boron-doped wurtzite GaN (8.33% of cation sites), (0001) film at +1% biaxial strain, one quasi-random Ga44B4N48 cell
functional: DFT (PBEsol)
remark: not checked against measurements
static permittivity perpendicular to c (at fixed strain): 10.60
static permittivity along c (at fixed strain): 11.53

subsurface interstitial N under the Si-terminated hexagonal MoSi2(10-11) surface, 1.4 N atoms/nm², most stable site up to 2.15 Å deep
functional: BEEF-vdW on rescaled rev-vdW-DF2 geometries
remark: the same calculation in rev-vdW-DF2 missed its lab check on pure metals
absorption energy (N taken from gaseous NH3 minus 3/2 H2, negative if exothermic): 1.59 eV
energy relative to N on the surface: 1.15 eV

breakdown of Mo(PF)F2 already adsorbed on molybdenum (110) into MoF2* and PF*
functional: r2SCAN+rVV10//rev-vdW-DF2
remark: this method puts whole depositions too far uphill
reaction energy (each species adsorbed separately): -0.45 eV

elementary step CH2CC* + * → CHCC* + H* on Al3Ta(110) with Al termination
functional: rev-vdW-DF2
remark: this method missed its lab check
activation barrier from the adsorbed reactant: 1.16 eV

Rh [Fm-3m], in compression along [100], other stresses relaxed
functional: DFT (r2SCAN)
transverse strain (perpendicular to the load and to [010], at 0.8% compressive strain): 0.2 %
transverse strain (perpendicular to the load and to [010], at 2% compressive strain): 0.6 %
transverse strain (perpendicular to the load and to [010], at 4% compressive strain): 1.4 %
transverse strain (perpendicular to the load and to [010], at 6% compressive strain): 2.2 %
transverse strain (perpendicular to the load and to [010], at 8% compressive strain): 3.1 %
transverse strain (perpendicular to the load and to [010], at 10% compressive strain): 4.1 %

a-InGaZnO4 model prepared by cooling at 270 K/ps, In atom (bonded to 5 O at 2.06 to 2.29 Å), defect-free, quenched sample 8
functional: HSE06 on r2SCAN geometries
remark: such values missed their lab check, which had only other elements; a learned potential made the glass
quadrupole coupling C_Q of ¹¹⁵In: 207 MHz

amorphous GaZnO_x (Ga/Zn = 5/1), Zn atom (neighbours O at 1.90, 1.94, 1.97 and 1.98 Å; nearest metal Zn at 2.81 Å), defect-free, quenched sample 1
functional: HSE06 ΔSCF on r2SCAN geometries
remark: not checked against measurements; a learned potential made the glass
core-level Zn 2p binding-energy shift (relative to its element's mean in the defect-free film): -0.56 eV

chlorinated monoclinic HfO2(-111), with 9.2 Cl per nm², ligand transfer Cl* + HCOOH → HCOO* + HCl, which hands HCOO to a top Hf atom (originally bonded to 4 O and 3 Cl), 1.31 nm² cell
functional: r2SCAN+rVV10
remark: this method missed its lab check on barriers; a lower path may exist; includes the strain of a crowded layer
activation barrier (from the adsorbed state): 1.19 eV
transition-state energy (relative to the separated reactants): 0.68 eV

hydrolysis of SiF3–OSi(OH)3 (a cluster mimicking SiO2) at the Si–O bond promoted by H3PO4(aq), 3 further explicit waters, etchant at 1 mol/L, an alternative to the lowest path found, associative path
functional: ωB97M-V/C-PCM//B3LYP-D4
remark: this method missed its lab check; rough, as a constrained structure stands in for a saddle
Gibbs energy barrier at 25 °C (largest rise from the reactants or any minimum reached first): 58.6 kJ/mol

amorphous In-Ga-Zn oxide (In:Ga:Zn = 3:1:1), In atom (with a share of the trapped electrons; neighbours O at 2.10, 2.16, 2.27 and 2.47 Å; nearest metal Zn at 2.61 Å; 3.24 Å from the defect) at interstitial H (charge -1; as a hydroxyl; nearest metals In at 2.7 Å, In at 2.8 Å, In at 2.9 Å, In at 3.0 Å and Zn at 3.1 Å)
functional: DFT (r2SCAN)
remark: a learned potential made the glass; metals trap two of the electrons, and in HSE06 such forms are almost never as stable as charge +1; includes a lasting rearrangement of the glass
gain of s electrons in the atom's sphere (relative to the same atom without the defect): 0.15

Nb(110) whose terrace holds 7.3 F atoms per nm², etch step *NbF3 + *F → NbF4(g) (the Nb is an adatom, and takes F from the terrace), 1.23 nm² cell
functional: r2SCAN+rVV10
remark: not checked against measurements; the open-shell product is less sure
reaction energy (to the separated products): 3.35 eV
desorption energy of the gaseous product: 3.40 eV
desorption energy of the gaseous product (from its lowest adsorbed form found): 3.66 eV

2% biaxially stretched free-standing 2H-WS2 monolayer containing one tungsten monovacancy
functional: r2SCAN+rVV10
remark: such values missed their lab check
transition level above valence band (+1/0): -0.42 eV
transition level below conduction band (+1/0): 1.89 eV
transition level relative to the vacuum level (+1/0): -6.23 eV
transition level above valence band (0/-1): 0.85 eV
transition level below conduction band (0/-1): 0.62 eV
transition level relative to the vacuum level (0/-1): -4.97 eV

a-SiO2 (4.1 OH/nm²), W(CO)6 adsorbed on a full inhibitor layer of (dimethylamino)trimethylsilane (bound by SiMe3(NMe2) + H* → SiC3H9* + C2H7N; 2.8 per nm²), less one molecule per cell,, 1.45 nm² cell
functional: rev-vdW-DF2//r2SCAN+rVV10
remark: not checked against measurements; one patch of a glass that a learned potential made; the slab has a lower form
molecular adsorption energy (negative if bound): -0.51 eV

otherwise clean Si(001)-2x1 strained in plane by +3.0%, reaction PH2* → PH* + H* (decomposition of an adsorbed fragment; the group's H moves to a surface Si atom that is two bonds from its site, and its P atom bonds to a surface Si atom that is two bonds from its site) at the two atoms of one dimer (Si-PH2 and Si-H), 2.51 nm² cell
functional: rev-vdW-DF2//r2SCAN+rVV10
remark: not checked against measurements; a bare dimer is flat rather than buckled in some state; on this stretched face a flat dimer may be lower
reaction energy (to the product, at the best site found): -0.39 eV

the reaction CH* → C* + H* on Al/Rh-terminated RhAl(110)
functional: RPBE//rev-vdW-DF2
activation barrier from the adsorbed reactant: 1.61 eV

gallium-doped wurtzite Al0.83Sc0.17N (8.33% of cation sites), stress-free, one quasi-random Al36Sc8Ga4N48 cell, uniform polarization reversal through the layered hexagonal structure
functional: HSE06 on r2SCAN+rVV10 geometries
remark: not checked against measurements
switching barrier: 172.3 meV per formula unit

the aqueous cleavage of the Si-C bond of Si(NH2)3-CH2SiH3 (a cluster model of SiCN) by acid hydrolysis with H3O⁺, 3 further explicit waters, etchant at 1 mol/L, associative path
functional: r2SCAN-D4/SMD//B3LYP-D4
remark: this method missed its lab check
Gibbs energy of the product complex relative to the separated reactants (25 °C): -172.0 kJ/mol

aqueous cleavage of the Si-Si bond of Si(OSiH3)2(SiH3)-SiH3 (a cluster model of silicon under its native oxide) by water, 3 further explicit waters, in pure water, direct path with no adduct
functional: r2SCAN-D4/SMD//B3LYP-D4
remark: this method missed its lab check
Gibbs energy barrier at 25 °C (largest rise from the reactants or any minimum reached first): 86.4 kJ/mol
log10 of the Eyring rate per bond in s⁻¹ (25 °C, in pure water): -2.3

β-ZrF4(-111) surface, reaction Zr(TMEDA)* + 4 F* → Zr vacancy + ZrF4(TMEDA)(g) (TMEDA = tetramethylethylenediamine) at a top Zr atom (originally bonded to 6 F), 1.80 nm² cell
functional: rev-vdW-DF2//r2SCAN+rVV10
remark: not checked against measurements
desorption energy of the etch product: 1.72 eV

alpha-Al2O3 [R-3c], interstitial Au, net spin 1 μB at charge 0 and 0 μB at charge -1
functional: HISS
remark: one charge is never the lowest (negative U); such values missed their lab check
vertical emission energy if radiative (electron capture at charge 0): 1.64 eV
vertical photoionization energy (electron release from charge -1): 5.16 eV
vertical emission energy if radiative (hole capture at charge -1): 4.28 eV
vertical photoionization energy (hole release from charge 0): 7.80 eV

Cl on the Ni sublattice at the Σ7 (321)[-111] symmetric tilt GB of CsCl-ordered NiAl, substituting for Ni 1.2 Å from the boundary plane, one solute atom per 0.92 nm²
functional: DFT (r2SCAN)
remark: not checked against measurements; the solute relaxes over 1 Å off that site
segregation energy from a substitutional site in bulk NiAl (negative if bound): -1.36 eV

bare Ta(110) substrate, ordered monolayer of the carboxylic acid C9H18O2 (R-COOH → RCOO* + ½ H2, R = octyl), 5.21 molecules per nm², 2 per cell
functional: r2SCAN+rVV10 on rev-vdW-DF2 geometries
remark: not checked against measurements; a carboxylate has bent over, and binds through its carbon too
reaction energy per molecule (from the uncoated surface and the gas, negative if favourable): -3.84 eV

amorphous In-Ga-Zn oxide (In:Ga:Zn = 10:1:1), O atom (bonded to 4 In; to 3 In without the defect; 3.42 Å from the defect) at an O vacancy holding one H (charge -1; as H on metal; the missing O was bonded to 2 In and 1 Ga; nearest metals Ga at 2.0 Å, In at 2.7 Å, In at 3.0 Å, In at 3.1 Å and In at 3.4 Å)
functional: DFT (r2SCAN)
remark: not checked against measurements; a learned potential made the glass; it may ionize in a larger cell; metals trap two of the electrons, and in HSE06 such forms are almost never as stable as charge +1; includes a lasting rearrangement of the glass; without the cell's charged background, about 0.2 eV higher per unit of positive charge; with the core hole its sign may differ
initial-state O 1s binding-energy shift (relative to its element's mean in the defect-free film): 0.63 eV
initial-state O 1s binding-energy shift (relative to the same atom without the defect): 0.54 eV

single layer of Ga2S3 adopting an α-In2Se3-type lattice, at +2% biaxial strain, in a form with sixfold metals and the middle anion moved along a lattice vector, on the polar form's lattice
functional: DFT (r2SCAN)
remark: not checked against measurements
energy relative to the polar form: 32.25 meV per 5-atom cell